r2SCAN run on RbOH·H2O (Cmc21) finished: density = 2.91 g/cm³, cohesive energy = 3.53 eV/atom
r²SCAN+rVV10 run on Cs2BiSbSe4 (P21) finished: density = 5.28 g/cm³, energy above competing phases = 20 meV/atom, cohesive energy = 3.08 eV/atom
r2SCAN run on KCoH8 (I-4m2) finished: density = 1.80 g/cm³, energy above competing phases = 81 meV/atom, cohesive energy = 2.46 eV/atom
PBE run on Ce2Os3Pt (P63/mmc), non-spin-polarized finished: density = 15.45 g/cm³, cohesive energy = 6.96 eV/atom, states at Fermi level = 1.47 per eV per atom
r²SCAN+rVV10 run on Ti2AsTe2 (R-3m) finished: density = 6.14 g/cm³, energy above competing phases = -4 meV/atom, cohesive energy = 4.52 eV/atom, states at Fermi level = 0.45 per eV per atom
r2SCAN run on CsPtAg (P63/mmc) finished: density = 7.62 g/cm³, cohesive energy = 2.93 eV/atom
r2SCAN run on LaRh2As2 (I4/mmm) finished: density = 8.60 g/cm³, energy above competing phases = 77 meV/atom, cohesive energy = 5.10 eV/atom, states at Fermi level = 0.90 per eV per atom
r²SCAN+rVV10 run on NiMnO2(OH)2 (C2/m) finished: density = 4.41 g/cm³, energy above competing phases = 17 meV/atom, cohesive energy = 4.56 eV/atom
PBE run on antifluorite Li2S (Fm-3m) finished: density = 1.64 g/cm³, energy above competing phases = -730 meV/atom, cohesive energy = 3.45 eV/atom [lab value: density 1.66 g/cm³, cohesive energy 3.59 eV per atom (heats of formation)]
r2SCAN run on CeMg4NiAg4 (P4/m) finished: density = 6.41 g/cm³, cohesive energy = 2.82 eV/atom, states at Fermi level = 0.57 per eV per atom
PBE run on NbMoC2 (P63/mmc) finished: density = 8.20 g/cm³, energy above competing phases = 111 meV/atom, cohesive energy = 7.49 eV/atom, states at Fermi level = 0.57 per eV per atom
PBE run on KNa5O3 (P3m1) finished: density = 2.27 g/cm³, cohesive energy = 2.88 eV/atom
r²SCAN+rVV10 run on YCrN2 (R-3m) finished: density = 6.17 g/cm³, energy above competing phases = 104 meV/atom, cohesive energy = 5.80 eV/atom
optB86b-vdW run on calcium carbonate (R32) finished: density = 2.67 g/cm³, energy above competing phases = 24 meV/atom [lab value: CaCO3 (hexagonal): density 2.71 g/cm³ (single crystal)]
r²SCAN+rVV10 run on TlRhZrS4 (C2/c) finished: density = 5.79 g/cm³, energy above competing phases = 106 meV/atom, cohesive energy = 4.80 eV/atom
PBE run on Cs3K4AsTe2 (P63/mmc) finished: density = 2.95 g/cm³, energy above competing phases = 55 meV/atom, cohesive energy = 2.05 eV/atom